Computed values

Crystal, Space group, Functional, Shear modulus μ [GPa], Young's modulus of elasticity [GPa], Poisson's ratio (μ), Mass density [g cm⁻³], Bulk modulus under hydrostatic loading [GPa], Universal anisotropy
Rh2ZnIn, "Fm-3m, cubic", r2SCAN, 76.2, 201, 0.32, 10.8, 183, 0.37
Nb4SiC2P, "P-6m2, hexagonal", r2SCAN, 132, 331, 0.25, 6.84, 224, 0.68